DFT results

Formula	Space group	Theory	Compression modulus [GPa]
Ge2TeS	P21/m	r2SCAN+rVV10	28
Ga5Mg2	I4/mmm	r2SCAN	63
N8Ti7Zr	Fm-3m	r2SCAN	290
Hf2Sn	Pnma	r2SCAN+rVV10	124
S2Sc3Te2	C2/m	r2SCAN	60
Br4NaNd	P-1	r2SCAN	18
N8NbTi7	Fm-3m	r2SCAN	301
AlSc2Si	Amm2	r2SCAN	89